- Ca2Pd5Ga4 [Fmmm]: r2SCAN absorption of a small sphere in water (400 to 700 nm) 24 μm²/μm³, absorption of a small sphere in water (700 to 1350 nm) 4.8 μm²/μm³
- Sr$_{2}$GaSnBi [No. 59]: r²SCAN+rVV10 absorption of a small sphere in water (400 to 700 nm) 14 μm²/μm³, absorption of a small sphere in water (700 to 1350 nm) 5.8 μm²/μm³
- Y$_{4}$RuSe$_{3}$ [No. 65]: r2SCAN absorption of a small sphere in water (400 to 700 nm) 13 μm²/μm³, absorption of a small sphere in water (700 to 1350 nm) 9.5 μm²/μm³
- Mg$_{14}$SnSb [No. 187]: r2SCAN absorption of a small sphere in water (400 to 700 nm) 6.7 μm²/μm³, absorption of a small sphere in water (700 to 1350 nm) 1.8 μm²/μm³
- Y$_{2}$Ru$_{2}$In$_{3}$ [No. 12]: r2SCAN absorption of a small sphere in water (400 to 700 nm) 15 μm²/μm³, absorption of a small sphere in water (700 to 1350 nm) 6.1 μm²/μm³
- MgNiAu$_{6}$ [No. 123]: r2SCAN absorption of a small sphere in water (400 to 700 nm) 24 μm²/μm³, absorption of a small sphere in water (700 to 1350 nm) 3.3 μm²/μm³
- Ca$_{2}$Ag$_{3}$Zn$_{2}$ [No. 12]: r2SCAN absorption of a small sphere in water (400 to 700 nm) 29 μm²/μm³, absorption of a small sphere in water (700 to 1350 nm) 3.8 μm²/μm³
- LaIrAuAl5 [Imm2]: r2SCAN absorption of a small sphere in water (400 to 700 nm) 15 μm²/μm³, absorption of a small sphere in water (700 to 1350 nm) 5.3 μm²/μm³
- Cu$_{3}$AlSe$_{4}$ [No. 121]: r2SCAN absorption of a small sphere in water (400 to 700 nm) 6.9 μm²/μm³, absorption of a small sphere in water (700 to 1350 nm) 36 μm²/μm³
- Hg$_{2}$Tl$_{7}$ [No. 164]: r2SCAN absorption of a small sphere in water (400 to 700 nm) 18 μm²/μm³, absorption of a small sphere in water (700 to 1350 nm) 2.4 μm²/μm³
- Y3Cu11 [Immm]: r2SCAN absorption of a small sphere in water (400 to 700 nm) 21 μm²/μm³, absorption of a small sphere in water (700 to 1350 nm) 4.3 μm²/μm³
- Sr$_{2}$Pd$_{2}$Bi$_{3}$ [No. 63]: r²SCAN+rVV10 absorption of a small sphere in water (400 to 700 nm) 21 μm²/μm³, absorption of a small sphere in water (700 to 1350 nm) 6.9 μm²/μm³
- Ag$_{6}$Zn$_{7}$ [No. 166]: r2SCAN absorption of a small sphere in water (400 to 700 nm) 11 μm²/μm³, absorption of a small sphere in water (700 to 1350 nm) 3.3 μm²/μm³
- Ti$_{2}$Ni$_{3}$Al [No. 123]: r2SCAN absorption of a small sphere in water (400 to 700 nm) 12 μm²/μm³, absorption of a small sphere in water (700 to 1350 nm) 9.3 μm²/μm³
- Ca$_{4}$CuAu [No. 15]: r2SCAN absorption of a small sphere in water (400 to 700 nm) 55 μm²/μm³, absorption of a small sphere in water (700 to 1350 nm) 6.0 μm²/μm³
- KAmS2 [R-3m]: r²SCAN+rVV10 absorption of a small sphere in water (400 to 700 nm) 8.3 μm²/μm³, absorption of a small sphere in water (700 to 1350 nm) 2.2 μm²/μm³
- CaRh$_{3}$Zn$_{2}$ [No. 191]: r2SCAN absorption of a small sphere in water (400 to 700 nm) 23 μm²/μm³, absorption of a small sphere in water (700 to 1350 nm) 3.3 μm²/μm³
- BaMg$_{6}$Sn$_{6}$ [No. 71]: r2SCAN absorption of a small sphere in water (400 to 700 nm) 11 μm²/μm³, absorption of a small sphere in water (700 to 1350 nm) 3.8 μm²/μm³
- MgCo$_{6}$P$_{4}$ [No. 187]: r2SCAN absorption of a small sphere in water (400 to 700 nm) 14 μm²/μm³, absorption of a small sphere in water (700 to 1350 nm) 4.7 μm²/μm³
- La$_{3}$Os [No. 62]: r2SCAN absorption of a small sphere in water (400 to 700 nm) 15 μm²/μm³, absorption of a small sphere in water (700 to 1350 nm) 4.9 μm²/μm³
- orthorhombic perovskite SrNbO$_{3}$: r2SCAN absorption of a small sphere in water (400 to 700 nm) 11 μm²/μm³, absorption of a small sphere in water (700 to 1350 nm) 52 μm²/μm³
- Sc$_{3}$RhPt$_{3}$ [No. 148]: r2SCAN absorption of a small sphere in water (400 to 700 nm) 17 μm²/μm³, absorption of a small sphere in water (700 to 1350 nm) 5.0 μm²/μm³
- CeSn$_{3}$ [No. 221]: r2SCAN absorption of a small sphere in water (400 to 700 nm) 13 μm²/μm³, absorption of a small sphere in water (700 to 1350 nm) 3.2 μm²/μm³
- RhPt2Ge4 [R-3m]: r2SCAN absorption of a small sphere in water (400 to 700 nm) 15 μm²/μm³, absorption of a small sphere in water (700 to 1350 nm) 5.4 μm²/μm³
- Nb$_{4}$InB$_{2}$P [No. 187]: r2SCAN absorption of a small sphere in water (400 to 700 nm) 11 μm²/μm³, absorption of a small sphere in water (700 to 1350 nm) 4.6 μm²/μm³
- LiMg$_{2}$Ag [No. 225]: r2SCAN absorption of a small sphere in water (400 to 700 nm) 23 μm²/μm³, absorption of a small sphere in water (700 to 1350 nm) 1.4 μm²/μm³
- Zr$_{3}$AuS [No. 63]: r2SCAN absorption of a small sphere in water (400 to 700 nm) 17 μm²/μm³, absorption of a small sphere in water (700 to 1350 nm) 4.7 μm²/μm³
- Cu$_{2}$Au$_{2}$Si [No. 42]: r2SCAN absorption of a small sphere in water (400 to 700 nm) 12 μm²/μm³, absorption of a small sphere in water (700 to 1350 nm) 3.6 μm²/μm³
- La$_{2}$Au$_{4}$ZnSi$_{3}$ [No. 115]: r2SCAN absorption of a small sphere in water (400 to 700 nm) 16 μm²/μm³, absorption of a small sphere in water (700 to 1350 nm) 8.1 μm²/μm³
- TaRu$_{2}$Be [No. 225]: r2SCAN absorption of a small sphere in water (400 to 700 nm) 7.8 μm²/μm³, absorption of a small sphere in water (700 to 1350 nm) 7.2 μm²/μm³
- Ta$_{3}$Zn$_{4}$ [No. 139]: r2SCAN absorption of a small sphere in water (400 to 700 nm) 13 μm²/μm³, absorption of a small sphere in water (700 to 1350 nm) 6.0 μm²/μm³
- La$_{2}$Zn$_{2}$Sn [No. 65]: r2SCAN absorption of a small sphere in water (400 to 700 nm) 17 μm²/μm³, absorption of a small sphere in water (700 to 1350 nm) 6.2 μm²/μm³